First-principles data

Compound; System; Theory; Remark; Result
B at the Σ3 (111)[1-10] symmetric tilt grain boundary in bcc Mo; interstitial, 5.82 solute atoms/nm²; r²SCAN + Landauer transport; this method missed its lab check on pure metals' clean boundaries; "ΔγGB (specific resistance change from the clean GB) -0.014 fΩ m²; RA 0.770 fΩ m²; average reflection probability R 48.3 %; area-normalised Landauer conductance, G/A 0.6264 ×10¹⁵ S/m²"
hcp Ru asymmetric 86° GB (8 -9 1 5)/(4 -3 -1 -15) with interstitial C; MLIP stability rank 17/84 (rank 1 most stable), solute coverage 0.97 atoms/nm²; r²SCAN + Landauer transport; this method missed its lab check on pure metals' clean boundaries; "ΔγGB (specific resistance change from the clean GB) -0.016 fΩ m²; RA 0.798 fΩ m²; mean electron reflectivity seen from the (8 -9 1 5) grain 53.7 %; mean electron reflectivity seen from the (4 -3 -1 -15) grain 59.7 %; area-normalised Landauer conductance, G/A 0.7106 ×10¹⁵ S/m²"
B solute at the Σ9 (221)[1-10] STGB in fcc Cu; interstitial, 1.3 solute atoms/nm²; LAK + Landauer transport; "the same calculation in r2SCAN missed its lab check on pure metals' clean boundaries; may not be converged"; "ΔγGB (specific resistance change from the clean GB) 0.017 fΩ m²; RA 0.272 fΩ m²; average reflection probability R 23.6 %; area-normalised Landauer conductance, G/A 0.8686 ×10¹⁵ S/m²"